First-principles data

CaN2OW in P1, no. 1, mobile holes (h⁺) by r2SCAN+SOC (remark: The undoped crystal's own electrons and holes change the coefficient by 10 μV/K or more up to 10¹⁸ per cm³ at 900 K, and the second set's often at heavier doping and lower temperature too. Those values hang on the gap, and on giving electrons and holes the same relaxation time. r2SCAN usually makes a gap too narrow. HSE06 gives these bands a gap of 1.62 eV) → highest power factor over relaxation time (300 K) 11 ×10¹⁰ W/(m K² s), highest power factor over relaxation time (600 K) 24 ×10¹⁰ W/(m K² s), highest power factor over relaxation time (900 K) 31 ×10¹⁰ W/(m K² s)
CdInSbTe in R3m, no. 160, mobile holes (h⁺) by HSE06+SOC → Seebeck coefficient at 900 K (doping 1e+18 per cm³) 298 μV/K, Seebeck coefficient at 900 K (doping 1e+19 per cm³) 359 μV/K, Seebeck coefficient at 900 K (doping 1e+20 per cm³) 190 μV/K, Seebeck coefficient at 900 K (doping 1e+21 per cm³) 70 μV/K